Calculations on an electron trapped by its own lattice distortion in Ca3HfZr2N6 (C2/m) with DFT (r2SCAN) (remark: no self-trapped carrier was found) yield a trapping energy of 0.00 eV.
With r2SCAN+rVV10, we obtain for hole self-trapping in Ta2Sb2S7 (Imm2) (remark: no self-trapped carrier was found) a trapping energy of 0.00 eV.
Calculations on an electron trapped by its own lattice distortion in BaHf2O5 (C2/m) with DFT (r2SCAN) yield a trapping energy of 0.37 eV, an energy level below the conduction band minimum of 1.43 eV and a lattice distortion energy of 1.06 eV.
Calculations on hole self-trapping in Ba3SrZn2W2O12 (R3m) with DFT (r2SCAN) yield a trapping energy of 0.55 eV, a level position above the VBM of 1.80 eV and a lattice distortion energy of 1.25 eV.
Calculations on a self-trapped electron in InGa7N8 (Cm) with DFT (r2SCAN) (remark: no self-trapped carrier was found) yield a trapping energy of 0.00 eV.
Calculations on an electron trapped by its own lattice distortion in CsTaB2O6 (Pmn21) with DFT (r2SCAN) yield a trapping energy of 0.13 eV, an energy level below the conduction band minimum of 0.93 eV, a lattice distortion energy of 0.80 eV and a hopping barrier of 0.04 eV.
With DFT (r2SCAN), we obtain for a self-trapped hole in Ruddlesden–Popper Sr3Ti2O7 (I4/mmm) a trapping energy of 0.46 eV, a level position above the VBM of 1.47 eV and a lattice distortion energy of 1.01 eV.
With DFT (r2SCAN), we obtain for a self-trapped electron in Sr4Bi2O9 (P21/c) (remark: the carrier may be free) a trapping energy of 0.38 eV, an energy level below the conduction band minimum of 1.03 eV and a lattice distortion energy of 0.65 eV.
With DFT (r2SCAN), we obtain for a self-trapped hole in hexagonal InGaO3 (P63/mmc) a trapping energy of 0.58 eV, a level position above the VBM of 1.53 eV, a lattice distortion energy of 0.95 eV and a hopping barrier of 0.31 eV.
Calculations on an electron trapped by its own lattice distortion in C32H28F6N8O4Zn (P-1) with r2SCAN+rVV10 yield a trapping energy of 0.20 eV, an energy level below the conduction band minimum of 0.59 eV and a lattice distortion energy of 0.39 eV.
Calculations on hole self-trapping in C10H12CdN4O4 (P-1) with r2SCAN+rVV10 yield a trapping energy of 0.65 eV, a level position above the VBM of 1.80 eV, a lattice distortion energy of 1.15 eV and a hopping barrier of 0.65 eV.
With DFT (r2SCAN), we obtain for an electron trapped by its own lattice distortion in Na4Pt3TiO8 (C2/m) a trapping energy of 0.26 eV, an energy level below the conduction band minimum of 0.92 eV and a lattice distortion energy of 0.66 eV.